We ran rev-vdW-DF2//r²SCAN+rVV10 on the reaction Mo(cht)(CO)3 → Mo(cht)(CO)2* + CO (Mo(cht)(CO)3 = tricarbonyl(cycloheptatriene)molybdenum) at a full inhibitor layer of acetic acid (bound by AcOH + OH* → C2H3O2* + H2O; 3.4 per nm²) on amorphous SiO2 with 4.1 OH per 100 Å² of surface (in-plane cell area 1.45 nm²) (remark: not checked against measurements; a spectator ligand has slipped on or left its metal; a structure isn't fully relaxed; from a constrained structure, not a true saddle; one patch of a glass that a learned potential made; the slab has a lower form) and found that its transition-state energy (relative to the separated reactants) is 1.72 eV, its activation barrier (from the adsorbed state) is 2.36 eV and its shift of the transition-state energy by the inhibitor (inhibited less uninhibited surface, each at its best site) is 0.90 eV.